Calculated properties

With r²SCAN, we obtain for In2TeS (Fmmm) (under biaxial strain of +2% in the (100) plane) a length of lattice vector a of 6.930 Å, a lattice parameter b of 11.98 Å, a c-axis lattice parameter of 12.01 Å, a calculated density of 5.185 g cm⁻³, a mean nearest-neighbor separation of 2.823 Å and a shortest S–neighbor distance in the first coordination shell of 2.504 Å. With rigid-ion Morse (force field), we obtain for MgAl2ZrO6 (R32) a mean atomic volume of 9.5 A^3/atom. Calculations on a two-dimensional structure of PtSSe (ε_biax = +1.5% in plane) with PBEsol yield an electron affinity (EA) of 4.50 eV. With HSE06@PBE, we obtain for MgCdZnO3 (P3m1) (under biaxial strain of -1% in the (11-20) plane) a calculated lowest direct band-gap energy E_dir of 2.772 eV. Calculations on K2BiNbO6 (P4/mmm) (under an applied pressure of 10 GPa) with PBEsol yield a length of lattice vector a of 4.005 Å, a c-axis lattice parameter of 7.994 Å, a calculated density of 6.164 g cm⁻³, a mean nearest-neighbor separation of 2.138 Å and an average Bi-site bond length (6 nearest neighbors) of 2.026 Å. Calculations on CaCd2S3 (Cmmm) with PET-OMat-S (machine-learned potential) yield a formation enthalpy of -0.78 eV/atom. Calculations on Tl3AsSe2S (Cm) (under biaxial strain of +1.5% in the (001) plane) with PBEsol yield a mean atomic volume of 27.4 A^3/atom. Calculations on GeSi3C3Sn (P3m1) (-1.6% uniaxial strain along [11-20]) with PBE+D3(BJ) yield a mean atomic volume of 13.9 A^3/atom. Calculations on Hf2Ta3C5 (R-3m) (+1% biaxial strain in the (0001) plane) with PBEsol yield a calculated Eg of 0.00 eV. Calculations on alpha-quartz silicon(IV) oxide (under biaxial strain of -1% in the (0001) plane) with PBEsol yield a length of lattice vector a of 4.909 Å, a c-axis lattice parameter of 5.464 Å, a calculated density of 2.625 g cm⁻³, a mean nearest-neighbor separation of 1.620 Å, a shortest O–neighbor distance in the first coordination shell of 1.620 Å and a maximum distance from O to its first-shell neighbors of 1.625 Å. Experiment gives unstrained SiO2 (quartz (low, below 573 C), P3121) a = 4.913, c = 5.404 Å. Experiment gives unstrained SiO2 (quartz, P3121) a density of 2.648 g/cm³ (single crystal, 298 K). Calculations on MgCdCu2O4 (R3m) with vdW-DF-C09 yield a N(E) within ~0.2 eV of EF of 0.713 states/eV per atom and a maximum local spin moment of 0.001 μ_B. Calculations on Cs3KAg2As2 (Pm) with PBE (remark: without LO-TO splitting) yield a top zone-centre optical mode of 203 1/cm. With optB86b-vdW, we obtain for Sn2SSe (P4/nmm) (remark: doubtful: it includes the strain energy of another functional's geometry) a formation enthalpy of -0.50 eV/atom. With GFN1-xTB (tight binding), we obtain for 14H-carborundum (under biaxial strain of +0.8% in the (0001) plane) an energy relative to the unstrained structure of 2.191 meV per atom and an average in-plane normal stress (+ tensile, − compressive) of 3.838 GPa. With PBE, we obtain for CsMoH3 (Pm-3m) (remark: doubtful) a mean atomic volume of 15.5 A^3/atom. Calculations on Zn7S4Se3 (R3m) with Stillinger-Weber (force field) yield a mean atomic volume of 21.1 A^3/atom.